First-principles data

## a free-standing (-111) film of 10 cation layers cut from monoclinic (P21/c) HfO2, bare
r2SCAN on r2SCAN+rVV10 geometries results
remark: not checked against measurements
specific surface energy (mean of both faces): 1.26 J/m²
excess energy over the monoclinic bulk crystal (space group P21/c): 170.9 meV per cation
magnitude of the vacuum-level offset between the two faces: 0.00 eV

## GaCl2 + H⁺ + 2e⁻ channel in the electron ionization of gas-phase GaHCl2
PBE0-D3(BJ)//ωB97X-D3(BJ) results
remark: not checked against measurements
minimum energy thermochemically required for the reaction at 0 K: 16.77 eV

## gas-phase dissociation ZnMe2(NCMe)⁻ → ZnMe(NCMe)⁻ (as loosely held pieces) + CH3, NCMe: acetonitrile
ωB97M-V//ωB97X-D3(BJ) results
remark: not checked against measurements; the ion is at best metastable; a dipole-bound anion wouldn't show in this basis
D(0 K): 1.94 eV

## noncentrosymmetric orthorhombic Pca2₁ polymorph of ZrO2, (111) thin film under -2% epitaxial strain, equal biaxial, single-domain, Cartesian 1 along the longest lattice vector, 3 along +P with fluorite as the zero of polarization
DFT (PBEsol) results
remark: not checked against measurements
elastic stiffness C44: 85 GPa
elastic stiffness C55: 94 GPa
elastic stiffness C66: 131 GPa

## TiAl (P4/mmm), H migration by the interstitial mechanism, no tunneling, direction unspecified
r2SCAN + harmonic transition-state theory results
remark: not checked against measurements; run without spin, though r2SCAN would give the crystal moments
diffusion coefficient ratio D(²H)/D(¹H) at 100 °C: 1.17
diffusion coefficient ratio D(²H)/D(¹H) at 400 °C: 0.88
diffusion coefficient ratio D(²H)/D(¹H) at 800 °C: 0.78

## F–Ne pair (neutral atoms, isolated), lowest state found, referenced to the free atoms
scalar-relativistic PBE0 results
remark: not checked against measurements
pair potential V(r) at r = 0.07 Å: 11652.6 eV
pair potential V(r) at r = 0.1 Å: 6913.5 eV
pair potential V(r) at r = 0.125 Å: 4846.7 eV
pair potential V(r) at r = 0.15 Å: 3569.6 eV
pair potential V(r) at r = 0.2 Å: 2155.5 eV
pair potential V(r) at r = 0.25 Å: 1412.2 eV

## CH2CHCHCH2* + O* → CH2CHCCH2* + OH* on Mo(110)
optB88-vdW//rev-vdW-DF2 results
remark: not checked against measurements
energy change of the surface reaction, each species adsorbed on its own: 0.57 eV

## hydroxylated bixbyite Y2O3(111), with 3.1 bridging OH per nm², reaction OH* + EtSH → SEt* + H2O (surface group's replacement), 1.94 nm² cell
r2SCAN+rVV10 results
remark: not checked against measurements; the product isn't quite the equation's; the saddle may be that of another motion
activation barrier relative to the adsorbed state: 0.12 eV
energy of the transition state above the separated reactants: -0.72 eV
reverse activation energy from the adsorbed products: 0.14 eV
overall activation energy, largest rise from any state to a later one, with desorption included: 0.61 eV

## breithauptite (NiSb) (P63/mmc)
r2SCAN meta-GGA results
unit-cell parameter a: 3.9318 Å
length of lattice vector c: 5.1175 Å
measured: a = 3.94, c = 5.14 Å (NiAs type)

## bare Ge(111), with adatoms and rest atoms (2×2), etch step NF3(g) → F (on 1 Ge) + NF2 (near the surface, with no covalent bond to it) (NF3 breaking its N-F bond), 1.66 nm² slab cell
rev-vdW-DF2//r2SCAN+rVV10 results
remark: not checked against measurements
initial-state adsorption energy E_ads (negative values indicate binding): -0.16 eV

## polar orthorhombic (space group No. 29) Hf0.5Zr0.5O2 with Sn on 6.25% of cation sites and uncompensated V_O on 1.56% of the O sublattice, 0 GPa, Hf15Zr15Sn2O63 quasirandom supercell, single configuration, single domain, 1-axis on the long axis, 3-axis on the polarization vector as defined from cubic fluorite
r2SCAN meta-GGA results
remark: not checked against measurements
piezoelectric charge constant d33: -1.6 pm/V
piezoelectric charge constant d31: -6.0 pm/V
piezoelectric charge constant d32: -2.5 pm/V
piezoelectric charge constant d15: -5.1 pm/V
piezoelectric charge constant d24: 7.2 pm/V
clamped-film piezoelectric coefficient d33,f along c: -3.77 pm/V

## the gas-phase silylation Si(CH3)3(N(CH3)2) + Si2H6 → CH3Si(CH3)2SiH3 + SiH3N(CH3)2
transition-state theory with Eckart tunneling on ωB97M-V//ωB97X-D3(BJ) results
remark: not checked against measurements
common logarithm of the high-pressure limiting rate coefficient in cm³ molecule⁻¹ s⁻¹ at 100 °C: -41.0
common logarithm of the high-pressure limiting rate coefficient in cm³ molecule⁻¹ s⁻¹ at 200 °C: -35.8
common logarithm of the high-pressure limiting rate coefficient in cm³ molecule⁻¹ s⁻¹ at 300 °C: -32.4
common logarithm of the high-pressure limiting rate coefficient in cm³ molecule⁻¹ s⁻¹ at 400 °C: -29.9